crystal; system; functional; remark; result
gaseous NClBr; name: bromochloronitrogen; binary-encounter-Bethe (BEB) theory on Hartree-Fock orbitals with an ωB97M-V threshold; not checked against measurements; "peak total electron-impact ionization cross section 8.50 Å²; electron energy at the peak of the ionization cross section 71 eV"
gaseous PMe; name: methylphosphorus; binary-encounter-Bethe (BEB) theory on Hartree-Fock orbitals with an ωB97M-V threshold; not checked against measurements; "peak total electron-impact ionization cross section 6.97 Å²; electron energy at the peak of the ionization cross section 62 eV"
gaseous SnEt3; name: triethyltin; binary-encounter-Bethe (BEB) theory on Hartree-Fock orbitals with an ωB97M-V threshold; not checked against measurements; "peak total electron-impact ionization cross section 21.2 Å²; electron energy at the peak of the ionization cross section 68 eV"
gaseous Ga(SH)3; name: tris(sulfanyl)gallium; binary-encounter-Bethe (BEB) theory on Hartree-Fock orbitals with an ωB97M-V threshold; not checked against measurements; "peak total electron-impact ionization cross section 14.3 Å²; electron energy at the peak of the ionization cross section 64 eV"
gaseous Fe(CO)4(CNMe); name: tetracarbonyl(methyl isocyanide)iron; binary-encounter-Bethe (BEB) theory on Hartree-Fock orbitals with an ωB97M-V threshold; "not checked against measurements; its ionization threshold is unsure; Hartree-Fock's electronic state may differ from DFT's"; "peak total electron-impact ionization cross section 19.1 Å²; electron energy at the peak of the ionization cross section 98 eV"
gaseous GaHFCl; name: chlorofluorohydridogallium; binary-encounter-Bethe (BEB) theory on Hartree-Fock orbitals with an ωB97M-V threshold; not checked against measurements; "peak total electron-impact ionization cross section 6.83 Å²; electron energy at the peak of the ionization cross section 86 eV"
gaseous CaH; name: calcium monohydride; binary-encounter-Bethe (BEB) theory on Hartree-Fock orbitals with an ωB97M-V threshold; not checked against measurements; "peak total electron-impact ionization cross section 6.83 Å²; electron energy at the peak of the ionization cross section 30 eV"
gaseous WCpH; name: (cyclopentadienyl)hydridotungsten; binary-encounter-Bethe (BEB) theory on Hartree-Fock orbitals with an ωB97M-V threshold; "not checked against measurements; Hartree-Fock's electronic state may differ from DFT's"; "peak total electron-impact ionization cross section 17.2 Å²; electron energy at the peak of the ionization cross section 68 eV"
gaseous ZrCl2(NMe2); name: dichloro(dimethylamido)zirconium; binary-encounter-Bethe (BEB) theory on Hartree-Fock orbitals with an ωB97M-V threshold; "not checked against measurements; Hartree-Fock's electronic state may differ from DFT's"; "peak total electron-impact ionization cross section 17.9 Å²; electron energy at the peak of the ionization cross section 72 eV"
gaseous InH2(OSiMe3); name: dihydrido(trimethylsiloxo)indium; binary-encounter-Bethe (BEB) theory on Hartree-Fock orbitals with an ωB97M-V threshold; not checked against measurements; "peak total electron-impact ionization cross section 18.1 Å²; electron energy at the peak of the ionization cross section 75 eV"
gaseous Cu(PF3); name: (trifluorophosphine)copper; binary-encounter-Bethe (BEB) theory on Hartree-Fock orbitals with an ωB97M-V threshold; "not checked against measurements; Hartree-Fock's electronic state may differ from DFT's"; "peak total electron-impact ionization cross section 8.25 Å²; electron energy at the peak of the ionization cross section 108 eV"
gaseous AlMe3(NMe3); name: trimethyl(trimethylamine)aluminium; binary-encounter-Bethe (BEB) theory on Hartree-Fock orbitals with an ωB97M-V threshold; not checked against measurements; "peak total electron-impact ionization cross section 22.8 Å²; electron energy at the peak of the ionization cross section 72 eV"
gaseous CF3COF; name: trifluoroacetyl fluoride; binary-encounter-Bethe (BEB) theory on Hartree-Fock orbitals with an ωB97M-V threshold; -; peak total electron-impact ionization cross section 7.41 Å²
gaseous HfCp2(OH)2; name: bis(cyclopentadienyl)dihydroxohafnium; binary-encounter-Bethe (BEB) theory on Hartree-Fock orbitals with an ωB97M-V threshold; "not checked against measurements; Hartree-Fock's electronic state may differ from DFT's"; "peak total electron-impact ionization cross section 28.3 Å²; electron energy at the peak of the ionization cross section 78 eV"
gaseous B(AsH3); name: (arsine)boron; binary-encounter-Bethe (BEB) theory on Hartree-Fock orbitals with an ωB97M-V threshold; not checked against measurements; "peak total electron-impact ionization cross section 8.10 Å²; electron energy at the peak of the ionization cross section 55 eV"
gaseous TaCl4(OiPr); name: tetrachloro(isopropoxo)tantalum; binary-encounter-Bethe (BEB) theory on Hartree-Fock orbitals with an ωB97M-V threshold; "not checked against measurements; Hartree-Fock's electronic state may differ from DFT's"; "peak total electron-impact ionization cross section 24.0 Å²; electron energy at the peak of the ionization cross section 76 eV"